Simulation summary

compound; method; remark; Γ_ex per path for step descent at 25 °C [s⁻¹]; Γ_ex per path for step descent at 250 °C [s⁻¹]
one adsorbed Ir atom at an A-type step (square microfacet) of Ir(111) with an alternating Ir–Ru step edge; transition-state theory on RPBE with PBEsol's prefactor; "the same calculation in r2SCAN+rVV10 missed its lab check on barriers; the added element's arrangement is assumed; the prefactor is assumed, and may be tenfold off"; 5.8e+06; 1.6e+09